First-principles data

When Al2Mg2Te4Se (space group P-3m1, #164) (+0.5% uniaxial strain along [1-100]) is calculated with HSE06+D3 (remark: doubtful: the cell may not be fully relaxed; without LO-TO splitting), the highest phonon wavenumber at q = 0 (without LO–TO splitting) is 421 1/cm. We ran r2SCAN on Zn4PbSSe4 (space group R3m, #160) (remark: without LO-TO splitting) and found that its highest phonon wavenumber at q = 0 (without LO–TO splitting) is 290 1/cm. We ran WC on L12 Pt3Zr and found that its heat of formation is -1.05 eV atom⁻¹. In experiments on Pt3Zr (P63/mmc), the formation enthalpy is -552 kJ/mol, or -1.43 eV/atom (298 K). When orthorhombic NiLi2O2 is calculated with HSE06, the calculated smallest direct gap is 4.147 eV. When ZnMg2C3N6 (space group C2/m, #12) (at 16 GPa) is calculated with HSE06, the calculated band gap Eg is 4.56 eV. We ran HSE06 on zinc-blende InP (space group F-43m) and found that its calculated band gap Eg is 1.39 eV. As measured, it has a band gap of 1.34 eV (zincblende, 300 K, direct). We ran PET-MAD-S 1.6 (machine-learned potential) on ordered In0.75Ga0.25As0.75Sb0.25 (space group Pm, #6) and found that its Debye temperature from elastic constants is 234.5 K. When ZrMg2O4 (space group Pbam, #55) is calculated with rigid-ion Morse (force field), the arithmetic mean of the Voigt and Reuss shear moduli is 63.35 GPa, the Hill-averaged Young's modulus is 165.6 GPa, the Poisson's ratio (Hill) is 0.307, the polycrystalline longitudinal elastic wave velocity vl is 7.394 km s⁻¹, the transverse elastic wave velocity in the polycrystal is 3.901 km s⁻¹ and the Debye temperature from elastic constants is 573.3 K. We ran PBEsol on SnZnCu2S3Se (space group P1, #1) (+2% uniaxial strain along [010]) and found that its cell volume per atom is 20.3 Å3/atom. We ran r2SCAN on Sr2As2O2Se3 (space group C2/m, #12) and found that its cell volume per atom is 22.3 Å3/atom. When Zn2HfO4 (space group Imma) is calculated with TASK, the calculated band gap Eg is 3.76 eV. When AlNbZrC (space group P-6m2, #187) is calculated with SevenNet-0 (machine-learned potential), the arithmetic mean of the Voigt and Reuss shear moduli is 49.41 GPa, the Hill-averaged Young's modulus is 132.6 GPa, the E − E(P63mc) is -6.84 meV per atom, the Poisson's ratio (Hill) is 0.342, the polycrystalline longitudinal elastic wave velocity vl is 5.981 km s⁻¹ and the transverse elastic wave velocity in the polycrystal is 2.931 km s⁻¹. We ran r2SCAN on GaBiS3 (space group P2_1/m, #11) (remark: without LO-TO splitting) and found that its highest phonon wavenumber at q = 0 (without LO–TO splitting) is 416 1/cm. When KCsTe (space group R-3m, #166) is calculated with r²SCAN+D4, the heat of formation is -1.20 eV atom⁻¹. When Al3NiCoIrZr3 (space group P-6, #174) is calculated with PET-OMat-S (machine-learned potential), the bulk modulus K is 142 GPa. We ran HSE06+D3 on H2HgNCl (space group Pmma, #51) and found that its calculated smallest direct gap is 3.974 eV. We ran PBEsol on CuAgZnIn (space group F-43m) and found that its cell volume per atom is 15.9 Å3/atom. When ordered Ge0.125Si0.875 (space group R3, #146) (on the lattice of SnSi7) is calculated with PBEsol, the near-Fermi-level density of states (DOS, window half-width ≈ 0.2 eV) is 0.147 states/eV per atom. When Al7Rh (space group P4/mmm, #123) is calculated with PBEsol (remark: without LO-TO splitting), the highest phonon wavenumber at q = 0 (without LO–TO splitting) is 356 1/cm. When 27R-carborundum (+1.6% biaxial strain in the (0001) plane) is calculated with MACE-MPA-0+D3(BJ) (machine-learned potential), the strain-induced change in total energy is 9.443 meV per atom and the half-trace of the in-plane stress tensor (compression negative) is 8.930 GPa. We ran PBEsol on AlTi2N (space group R-3m, #166) and found that its in-plane ρ0 × λ (⊥ c) is 16.37 10⁻¹⁶ Ω m² and its ρ × λ parallel to the c axis is 14.29 10⁻¹⁶ Ω m². When CdNi4Yb (space group F-43m, #216) (-3% biaxial strain in the (111) plane) is calculated with OFR2, the near-Fermi-level density of states (DOS, window half-width ≈ 0.2 eV) is 1.107 states/eV per atom, the strain-induced change in total energy is 23.29 meV per atom and the half-trace of the in-plane stress tensor (compression negative) is -9.325 GPa. We ran SG4 on ZnTiTa (space group P4/nmm) and found that its near-Fermi-level density of states (DOS, window half-width ≈ 0.2 eV) is 0.749 states/eV per atom. We ran PBEsol on AgAl3As2Te2 (space group P-4m2) (-1.6% biaxial strain in the (100) plane) (remark: doubtful) and found that its static k value is 11.3.